Computed values

zinc-blende CdSe in F-43m, under uniaxial strain of +2.25% in the [111] direction
functional: GLLB-SC
directionally averaged hole effective mass (harmonic mean): 0.243 m0
experiment: unstrained CdSe (P63mc): hole mass 0.6 m_e

Cd5BeS3Te3 in Cm, ε_biax = -1.2% in the (001) plane
functional: r²SCAN
directionally averaged hole effective mass (harmonic mean): 0.342 m0
strain energy: 1.877 meV atom⁻¹
mean in-plane stress σ∥ (positive = tensile): -0.823 GPa

Cd3Hg2S4Se in I-4m2
functional: r²SCAN
directionally averaged hole effective mass (harmonic mean): 0.208 m0

CB4Cl6O in R3m, under +4.5% shear between [0001] and [11-20]
functional: rev-vdW-DF2
remark: doubtful: the result may have an error that comes from the set-up or the analysis
directionally averaged hole effective mass (harmonic mean): 5.829 m0

Ag2CdSiS2Se2 in C2, ε_biax = -1.6% in the (001) plane
functional: mBJ
directionally averaged hole effective mass (harmonic mean): 1.223 m0

VPO5 in P42/mbc, under uniaxial strain of -1% in the [001] direction
functional: r2SCAN+D3(BJ)
directionally averaged hole effective mass (harmonic mean): 4.136 m0

3R-CuInO2, under +1.5% shear between [1-100] and [11-20]
functional: HSE
remark: doubtful
directionally averaged hole effective mass (harmonic mean): 2.323 m0

Cd3Zn3Se5Te in P3m1
functional: r²SCAN
remark: doubtful: two programs disagree under PBEsol
directionally averaged hole effective mass (harmonic mean): 0.312 m0

C2H6N10S2 in P-1
functional: rVV10
directionally averaged hole effective mass (harmonic mean): 1.533 m0
G_Hill: 8.30 GPa
Hill Young's modulus EH: 22.37 GPa
Hill-averaged Poisson ratio: 0.347

Li3SbS3 in R-3, +1% biaxial strain in the (0001) plane
functional: GGA-PBEsol
directionally averaged hole effective mass (harmonic mean): 1.052 m0
strain energy: 0.626 meV atom⁻¹
mean in-plane stress σ∥ (positive = tensile): 0.606 GPa

Pb2AlBiO6 in I4/m
functional: r²SCAN
directionally averaged hole effective mass (harmonic mean): 0.840 m0

LaYO3 in P-6m2
functional: DFT-LDA
directionally averaged hole effective mass (harmonic mean): 1.530 m0

BaMgAg2Ta2O8 in P-3
functional: N12
remark: doubtful
directionally averaged hole effective mass (harmonic mean): 4.815 m0

Sr3In3Ge2TaO14 in P321
functional: DFT-LDA
remark: doubtful
directionally averaged hole effective mass (harmonic mean): 4.195 m0

BClBrI in P21/m
functional: r2SCAN+D3(BJ)
remark: doubtful
directionally averaged hole effective mass (harmonic mean): 2.634 m0

elpasolite Cs2AgBiCl6
functional: GGA-PBEsol
directionally averaged hole effective mass (harmonic mean): 0.393 m0